DFT results

Q: What does r²SCAN give for SrMgSn(0 0 1) [Pnma, orthorhombic] (17.5-Å-thick slab)?
A: The calculated E_g (direct) is 0.252 eV.

Task: estimate the r²SCAN+rVV10 result for Si replacing As (SiAs) (5-fold site) in HfZrTiPdNi3As4 [P1, triclinic] (1 out of 12).
Answer: substitution energy 0.59 eV

Q: What does r²SCAN+rVV10 give for Cl substituting for S (4-fold site) in V3S4 [P63/m] (6.25% Cl)?
A: The density of states within about 0.4 eV of the Fermi energy is 0.439 states/eV per atom.

Task: estimate the r²SCAN result for CaAl2Te4(1 0 0) [I422, tetragonal] (4.0-Å-thick slab).
Answer: conduction band minimum below the vacuum level 3.29 eV